DFT results

When wurtzite GaN with Sr on 25% of the cation sites and Zr on 25% of the cation sites (stress-free, one quasi-random Ga24Sr12Zr12N48 cell, single domain) is calculated with DFT (LDA) (remark: not checked against measurements), the elastic constant C11 is 180 GPa, the elastic constant C12 is 107 GPa, the elastic constant C13 is 90 GPa, the elastic constant C33 is 155 GPa and the elastic constant C44 is 51 GPa.
When Al/W co-substituted Pca2₁ Hf0.5Zr0.5O2 (Al on 12.5% of cation sites, W on 6.25% of cation sites) (σ = 0, Hf13Zr13Al4W2O64 SQS (one configuration), monodomain, direction 1 = longest axis, direction 3 = +P defined from the fluorite structure) is calculated with r2SCAN+rVV10 (remark: not checked against measurements), the elastic constant C11 is 223 GPa, the elastic constant C22 is 347 GPa, the elastic constant C33 is 357 GPa, the elastic constant C23 is 113 GPa, the elastic constant C13 is 52 GPa and the elastic constant C12 is 86 GPa.